DFT results

Formula; Symmetry; Method; Remark; Top optical phonon [cm-1]
hafnium zinc indium carbide Hf₄ZnInC₂; P6̄m2; DFT (PBEsol); without LO-TO splitting; 603
MoFe₄ intermetallic; I4/m; DFT (PBEsol); without LO-TO splitting; 304
Nb4AuSiC2; P-6m2; MACE-MPA-0 (machine-learned potential); without LO-TO splitting; 487
FeRh₂Al₈ intermetallic; Immm; MACE-MPA-0 (machine-learned potential); "not the ground state; without LO-TO splitting"; 386
Hf₄ZrS₄Se₆; Cm; rVV10; without LO-TO splitting; 297
platinum palladium germanide Pt₂PdGe₄; R3̄m; PET-MAD-S 1.6 (machine-learned potential); without LO-TO splitting; 220
Ta₂Fe₃Co intermetallic; P6₃/mmc; DFT (PBEsol); without LO-TO splitting; 352
Pd₆Ga₈Al intermetallic; R3̄; MACE-MPA-0 (machine-learned potential); without LO-TO splitting; 282